Simulation summary

Q: What does rev-vdW-DF2 give for Zr3As4 (space group I-43d)?
A: The theoretical VBM–CBM gap is 0.00 eV.

Task: estimate the DFT (LDA) result for delafossite YCuO2 (space group R-3m).
Answer: cell volume per atom 14.6 A^3/atom

Q: What does DFT-r2SCAN give for ordered NaSe0.75S0.25 (space group P3m1) (remark: without LO-TO splitting)?
A: The highest Γ-point phonon frequency is 349 cm-1.

Task: estimate the Stillinger-Weber (force field) result for Hg5S4Te (space group I-4).
Answer: lowest Γ-point phonon frequency excluding acoustic modes (imaginary reported as negative) 64.16 cm-1

Q: What does RPA@r2SCAN give for NaAlS2 (space group R-3m)?
A: The formation energy is -1.55 eV/atom.

Q: What does r2SCAN+D3(BJ) give for HgGaI4 (space group P-1) (remark: without LO-TO splitting)?
A: The highest Γ-point phonon frequency is 245 cm-1.

Q: What does HSE06+D3(BJ) give for YLu2F3Br6 (space group C2/m) (+1% strain applied along the [001] axis)?
A: The cell volume per atom is 27.0 A^3/atom.

Q: What does HSE06+D3 give for fluorite-type strontium chloride?
A: The lattice constant a is 6.971 Å, the ρ_calc is 3.108 g cm⁻³, the average nearest-neighbor distance is 3.019 Å, the shortest bond length from Cl to its first coordination sphere is 3.019 Å and the maximum first-shell Cl–neighbour separation r_max is 3.019 Å.
As measured, SrCl2 (Fm-3m) has a = 7 Å (cubic) and a density of 3.052 g/cm³ (fluorite, 300 K, X-ray density).